According to r²SCAN on HSE06 geometries, the silicon–hydrogen complex (Si(In)–Hᵢ) in InP (charge +1, spin 1/2, about C3v symmetry, nucleus: P with 4 In at 2.55 to 2.56 Å, 8.67 Å from the atom with the most spin, mean of 3 alike) (remark: this charge is never the stable one; the isotropic part lacks core polarization) has an isotropic ³¹P hyperfine coupling a of 32.5 MHz and an axial ³¹P hyperfine coupling b (A∥ = a + 2b) of 4.96 MHz.